amorphous ternary oxide containing indium and gallium in a mole ratio of 3 to 1, O atom (bonded to 4 In; 3.12 Å from the defect) at interstitial H (charge +1; as a hydroxyl; nearest metals Ga at 2.5 Å, In at 2.5 Å, In at 2.6 Å, In at 2.6 Å and In at 3.1 Å) / HSE06 on r²SCAN geometries (remark: such values missed their lab check; a learned potential made the glass) / quadrupole coupling C_Q of ¹⁷O: -3.10 MHz
amorphous 1:2:1 indium-gallium-zinc oxide, O atom (bonded to 2 Ga and 1 Zn at 1.86 to 1.98 Å), quenched, defect-free, sample ID 7 / LAK on r²SCAN geometries (remark: such values missed their lab check; a learned potential made the glass) / quadrupole coupling C_Q of ¹⁷O: 4.96 MHz
amorphous ternary oxide containing indium and zinc in a mole ratio of 5 to 1, O atom (bonded to 4 In at 2.08 to 2.32 Å), quenched, defect-free, sample ID 5 / LAK on r²SCAN geometries (remark: such values missed their lab check; a learned potential made the glass) / quadrupole coupling C_Q of ¹⁷O: 2.48 MHz
amorphous ternary oxide containing gallium and zinc in a mole ratio of 1 to 1, O atom (bonded to 1 Ga and 2 Zn; 1.69 Å from the defect) at interstitial H (charge -1; as a hydroxyl; nearest metals Zn at 2.6 Å, Ga at 2.6 Å, Zn at 2.7 Å, Zn at 2.8 Å and Ga at 2.9 Å) / r²SCAN (remark: such values missed their lab check; a learned potential made the glass; metals trap two of the electrons; the sign means little, as η is near 1) / quadrupole coupling C_Q of ¹⁷O: -3.17 MHz / field-gradient asymmetry η: 0.92
amorphous ternary oxide containing indium and zinc in a mole ratio of 1 to 5, O atom (neighbours In at 2.01 Å (which has 4 O), Zn at 2.01 Å (4 O), Zn at 2.12 Å (4 O), Zn at 2.27 Å (4 O); 2.29 Å from the defect) at an O vacancy (charge 0; the missing O was bonded to 1 In and 3 Zn; nearest metals Zn at 1.7 Å, Zn at 1.9 Å, Zn at 2.0 Å, In at 2.6 Å and Zn at 3.1 Å) / r²SCAN (remark: such values missed their lab check; a learned potential made the glass; it may ionize in a larger cell) / quadrupole coupling C_Q of ¹⁷O: -2.86 MHz / field-gradient asymmetry η: 0.56
amorphous 1:4:1 indium-gallium-zinc oxide, O atom (bonded to 1 In and 2 Ga at 1.79 to 2.19 Å), quenched, defect-free, sample ID 4 / LAK on r²SCAN geometries (remark: such values missed their lab check; a learned potential made the glass; the sign means little, as η is near 1) / quadrupole coupling C_Q of ¹⁷O: 3.47 MHz
amorphous 1:3:2 indium-gallium-zinc oxide, O atom (bonded to 2 Ga and 1 Zn; 3.13 Å from the defect) at an O vacancy (charge 0; the missing O was bonded to 2 Ga and 1 Zn; nearest metals Ga at 1.7 Å, Ga at 1.7 Å, Zn at 2.8 Å, Ga at 3.2 Å and Ga at 3.3 Å) / r²SCAN (remark: such values missed their lab check; a learned potential made the glass) / quadrupole coupling C_Q of ¹⁷O: 4.76 MHz / field-gradient asymmetry η: 0.29
amorphous ternary oxide containing indium and gallium in a mole ratio of 1 to 2, O atom (bonded to 1 In and 2 Ga; 2.86 Å from the defect) at an O vacancy holding one H (charge +1; as H on metal; the missing O was bonded to 3 Ga; nearest metals Ga at 1.7 Å, Ga at 1.9 Å, Ga at 2.2 Å, In at 3.2 Å and Ga at 3.7 Å) / r²SCAN (remark: such values missed their lab check; a learned potential made the glass; includes a lasting rearrangement of the glass) / quadrupole coupling C_Q of ¹⁷O: 4.64 MHz / field-gradient asymmetry η: 0.60
amorphous ternary oxide containing indium and zinc in a mole ratio of 1 to 2, O atom (bonded to 3 In; 2.98 Å from the defect) at an O vacancy holding one H (charge +1; as H on metal; the missing O was bonded to 2 In and 2 Zn; nearest metals Zn at 1.9 Å, In at 2.3 Å, Zn at 2.6 Å, In at 2.7 Å and Zn at 3.1 Å) / HSE06 on r²SCAN geometries (remark: such values missed their lab check; a learned potential made the glass) / quadrupole coupling C_Q of ¹⁷O: 4.89 MHz
amorphous 3:1:1 indium-gallium-zinc oxide, O atom (bonded to 1 In, 1 Ga and 2 Zn; 3.01 Å from the defect) at an O vacancy holding one H (charge +1; as H on metal; the missing O was bonded to 3 In; nearest metals In at 2.0 Å, In at 2.1 Å, In at 2.3 Å, Zn at 2.8 Å and Ga at 3.3 Å) / r²SCAN (remark: such values missed their lab check; a learned potential made the glass; includes a lasting rearrangement of the glass) / quadrupole coupling C_Q of ¹⁷O: -2.19 MHz / field-gradient asymmetry η: 0.48
amorphous ternary oxide containing gallium and zinc in a mole ratio of 5 to 1, O atom (bonded to 2 Ga and 1 Zn at 1.81 to 1.97 Å), quenched, defect-free, sample ID 8 / r²SCAN with semicore states (remark: such values missed their lab check; a learned potential made the glass) / quadrupole coupling C_Q of ¹⁷O: 5.63 MHz
amorphous 2:3:1 indium-gallium-zinc oxide, O atom (bonded to 1 In, 1 Ga and 1 Zn at 1.84 to 2.13 Å), quenched, defect-free, sample ID 3 / r²SCAN with semicore states (remark: such values missed their lab check; a learned potential made the glass) / quadrupole coupling C_Q of ¹⁷O: -3.62 MHz
amorphous 2:1:1 indium-gallium-zinc oxide, O atom (bonded to 3 In; to 4 In without the defect; 3.29 Å from the defect) at interstitial H (charge +1; as a hydroxyl; nearest metals Zn at 2.6 Å, In at 2.7 Å, In at 3.0 Å, In at 3.0 Å and In at 3.0 Å) / r²SCAN (remark: such values missed their lab check; a learned potential made the glass; includes a lasting rearrangement of the glass) / quadrupole coupling C_Q of ¹⁷O: 5.35 MHz / field-gradient asymmetry η: 0.50
amorphous In-Zn oxide (In:Zn = 2:1), O atom (bonded to 4 In; 2.95 Å from the defect) at interstitial H (charge -1; as H on metal; nearest metals In at 1.8 Å, In at 1.9 Å, Zn at 2.6 Å, In at 3.2 Å and Zn at 3.5 Å) / LAK on r²SCAN geometries (remark: such values missed their lab check; a learned potential made the glass; usually not the lowest form at this charge) / quadrupole coupling C_Q of ¹⁷O: 1.34 MHz
amorphous ternary oxide containing indium and gallium in a mole ratio of 1 to 5, O atom (bonded to 1 In and 2 Ga at 1.86 to 2.20 Å) (the higher in coupling of 2 such), quenched, defect-free, sample ID 8 / LAK on r²SCAN geometries (remark: such values missed their lab check; a learned potential made the glass) / quadrupole coupling C_Q of ¹⁷O: 4.61 MHz
amorphous Ga-Zn oxide (Ga:Zn = 1:2), O atom (bonded to 4 Zn; 3.22 Å from the defect) at an O vacancy holding one H (charge +1; as H on metal; the missing O was bonded to 1 Ga and 3 Zn; nearest metals Zn at 1.8 Å, Zn at 1.9 Å, Zn at 2.8 Å, Ga at 3.0 Å and Zn at 3.2 Å) / r²SCAN (remark: such values missed their lab check; a learned potential made the glass; includes a lasting rearrangement of the glass) / quadrupole coupling C_Q of ¹⁷O: 2.72 MHz / field-gradient asymmetry η: 0.85